Simulation summary

## Ta2HfO7 (space group P21/c)
r²SCAN+rVV10 results
density: 9.25 g/cm^3
signed distance to the hull of all other phases (positive above): 21 meV atom⁻¹
cohesive energy per atom: 7.66 eV atom⁻¹